DFT results

r2SCAN predicts that Ga-segregated Mo(110)/TiN(001) coincidence interface (preferred site, area per solute 0.84 nm², surface cell ratio 12:10, relative rotation 26.2°, residual TiN strain -1.9% / -4.1%) (remark: an idealized interface, with no sites tried inside the TiN) has a shortest Ga-Mo distance from the solute of 2.50 Å, a shortest Ga-Ti distance from the solute of 2.55 Å, a shortest Ga-N distance from the solute of 3.37 Å, a Bader charge of the Ga solute of -0.76 e and a Voronoi volume of the Ga solute of 13.6 Å³.
r2SCAN gives Ga at a Σ17(530)[001] STGB of bcc Mo (ground-state solute position, one solute per 0.87 nm² of boundary) a shortest Ga-Mo distance from the solute of 2.50 Å, a Bader charge of the Ga solute of -0.38 e and a Voronoi volume of the Ga solute of 16.0 Å³.